| formula | system | functional | remark | ΔH relative to AbA BcB [meV per unit cell] | perpendicular distance between facing atomic planes of neighbouring layers [Å] |
|---|---|---|---|---|---|
| parallel bilayer of H-MoTe2 midway between AbA BcB and AbA CaC stacking | layers pressed together at 0.5 GPa, registry given from bottom to top, anions as capital letters | DFT-LDA | not checked against measurements | 32.23 | 3.435 |
| a parallel bilayer of MoSe2 midway between AbA BcB and AbA CaC stacking | under a vertical pressure of 1 GPa, sites lettered from the bottom, anions in capitals | r2SCAN+rVV10 | not checked against measurements | 21.34 | 3.234 |